| compound | symmetry | case | method | remark | result |
|---|---|---|---|---|---|
| TaIrGe | F-43m | - | SG4 | - | mean high-frequency relative permittivity 18.15; directionally averaged long-wavelength refractive index 4.260; n_e − n_o 0.000 |
| orthorhombic Ga4Ni8Sc2TaZr | Imm2 | - | PBEsol | - | calculated band gap 0.00 eV |
| orthorhombic AlPtSc (001) | Pnma | thickness t = 11.3 Å | r2SCAN | - | surface formation energy 1.72 J/m2 |
| monoclinic Nb4Pt (100) | C2/m | thickness t = 6.6 Å | SOGGA | doubtful: it includes the strain energy of another functional's geometry | surface formation energy 3.66 J/m2 |